Simulation summary

* BaTiAs<sub>2</sub> in P6<sub>3</sub>/mmc, ε<sub>biax</sub> = +3.6% in the (0001) plane, all other strains zero: DFT-PBEsol minimum optical phonon frequency ω<sub>min</sub> at the Γ point (imaginary modes negative) 60.59 cm⁻¹
* Rh3Ga2Al in P4/mmm, on the lattice of Co3Ga2Al: DFT-PBEsol minimum optical phonon frequency ω<sub>min</sub> at the Γ point (imaginary modes negative) 136.7 cm⁻¹
* ordered LaP<sub>0.5</sub>Sb<sub>0.5</sub> in P4/mmm: MACE-MPA-0 (machine-learned potential) (remark: without LO-TO splitting) ω<sub>max</sub>(Γ) 153 cm⁻¹
* LT-zirconium molybdate, under uniaxial strain of -1% in the [001] direction: DFT-PBEsol minimum optical phonon frequency ω<sub>min</sub> at the Γ point (imaginary modes negative) 26.62 cm⁻¹, orientationally averaged electronic relative permittivity ε<sub>r</sub>,∞ 3.760, polarization-averaged long-wavelength refractive index 1.939
* MgCd<sub>2</sub>ZnSe<sub>4</sub> in P-42m: DFT (LDA) effective mass of electrons 0.08 mₑ
* MoNi<sub>5</sub> in Cmmm: OFR2 DOS within ~0.2 eV of E<sub>F</sub> 0.921 states/eV per atom
* CuAlSTe in I2<sub>1</sub>2<sub>1</sub>2<sub>1</sub>: PET-OMat-S (machine-learned potential) modulus of rigidity (Hill average) 27.62 GPa, E<sub>VRH</sub> 71.92 GPa, Poisson's ratio from the Hill-averaged bulk and shear moduli 0.302, longitudinal acoustic velocity (polycrystalline average) 4.644 km s⁻¹, aggregate shear-wave velocity V<sub>S</sub> 2.474 km s⁻¹, Debye temperature (elastic) 289.3 K
* Ti<sub>2</sub>AlC in R3m: MS2 calculated band-gap energy 0.00 eV; vs experiment: Ti2AlC (MAX phase): band gap 0 eV (metallic, no gap)
* Cu2CdSnSe3Te in Cm, -1.5% biaxial strain in the (010) plane: DFT (r2SCAN) minimum optical phonon frequency ω<sub>min</sub> at the Γ point (imaginary modes negative) 44.30 cm⁻¹
* Ti<sub>2</sub>WCu in Fm-3m: PET-OMat-S (machine-learned potential) average volume per atom 15.2 Å³/atom
* wurtzite cadmium sulfide, -2.25% [1-100] uniaxial strain, lateral dimensions fixed: DFT (r2SCAN) minimum optical phonon frequency ω<sub>min</sub> at the Γ point (imaginary modes negative) 38.87 cm⁻¹
* Zr<sub>2</sub>GaO in Cm: hybrid DFT (HSE06) DOS within ~0.4 eV of E<sub>F</sub> 0.537 states/eV per atom
* MgAl<sub>2</sub>Se<sub>4</sub> in I-42m, (001) biaxial strain, ε = +3%: DFT-PBEsol average volume per atom 25.4 Å³/atom
* fcc iridium, under uniaxial strain of -0.75% in the [111] direction: DFT-PBEsol phonon contribution to the basal-plane electrical resistivity at 300 K 4.186 μΩ cm, e-ph resistivity at 300 K (I ∥ c) 4.214 μΩ cm, electron-phonon mass enhancement parameter λ 0.390, electronic mean free path at T = 300 K 9.393 nm; vs experiment: unstrained Ir (Fm-3m): resistivity 4.71 μΩ cm (wrought metal), electron–phonon coupling constant 0.34 (by McMillan's formula); unstrained Ir (fcc, Fm-3m): resistivity 4.7 μΩ cm
* In2Sb2SeSTe4 in P2/m: r2SCAN+D3(BJ) average volume per atom 29.5 Å³/atom
* L12 Pt3Ga in Pm-3m: SCAN DOS within ~0.2 eV of E<sub>F</sub> 0.471 states/eV per atom, average Fermi velocity 4.085 10⁵ m/s
* SrBi2S6 in P-31m, -1% uniaxial strain along [1-100]: DFT-PBEsol (remark: without LO-TO splitting) ω<sub>max</sub>(Γ) 288 cm⁻¹
* Ni4Sn5Ge3 in P-43m, +2.4% uniaxial strain along [001]: HISS ΔE vs. the undeformed cell 4.363 meV per atom, uniaxial stress σ (positive in tension) 3.237 GPa
* In<sub>2</sub>Al<sub>2</sub>P<sub>3</sub>As in P-4m2, under uniaxial strain of +3% in the [110] direction: hybrid DFT (HSE06) calculated direct gap E<sub>g</sub>,dir 1.797 eV, ΔE vs. the undeformed cell 5.130 meV per atom, uniaxial stress σ (positive in tension) 2.403 GPa
* TiAg<sub>2</sub> in P6/mmm: DFT (r2SCAN) DOS within ~0.4 eV of E<sub>F</sub> 0.779 states/eV per atom, maximum phonon frequency at Γ (simulation cell) 203.6 cm⁻¹
* CsSbTe<sub>2</sub> in R3m: DFT-PBEsol (remark: without LO-TO splitting) ω<sub>max</sub>(Γ) 151 cm⁻¹
* SrHfCu<sub>4</sub>Al<sub>2</sub> in P-6m2, same cell size and shape as CaHfCu<sub>4</sub>Al<sub>2</sub>: hybrid DFT (HSE06) DOS within ~0.2 eV of E<sub>F</sub> 0.368 states/eV per atom
* FrLuSe<sub>2</sub> in R-3m: HISS average volume per atom 32.0 Å³/atom
* GaInSSe in R3m: DFT-PBEsol (remark: without LO-TO splitting) ω<sub>max</sub>(Γ) 223 cm⁻¹